Calculated properties

We ran PBEsol on r2SCAN+rVV10 geometries on a free-standing (011)-oriented film of polar orthorhombic HfO2 (Pmn21, 5 cation layers thick) (indexed on a 3.4 × 5.1 × 3.8 Å cell, with 4 H2O taken up on each face per 43 Å² cell, faces named by its polarization as cut) (remark: not checked against measurements; the film left that phase as it relaxed, and what it became depends on the search; some molecules are loosely bound and turn easily; sensitive to the arrangement of H) and found that its vacuum-level shift on going from the negatively to the positively polarised face is 0.90 eV.
When a free-standing ZrO2 slab (parent phase: polar orthorhombic Pca21, orientation: (001), cation layers: 6) (polar axis c, at -1.5% biaxial strain, with 1 × (OH⁻ added on the positive face and H⁺ added on the negative face) per 26 Å² cell) is calculated with LDA on r2SCAN+rVV10 geometries (remark: not checked against measurements; sensitive to the arrangement of H), the vacuum-level shift on going from the negatively to the positively polarised face is -0.43 eV.
When a free-standing (001) film of 6 cation layers cut from polar orthorhombic (Pca21) Hf0.5Zr0.5O2 (polar axis c, Hf and Zr in alternate planes, 1×2 cell, with 3 × (F⁻ added on the positive face and O replaced by F on the negative face) per 53 Å² cell) is calculated with HSE06 on r2SCAN+rVV10 geometries (remark: not checked against measurements; it may have no barrier to the lower form; only metastable), the vacuum-level shift on going from the negatively to the positively polarised face is -0.11 eV.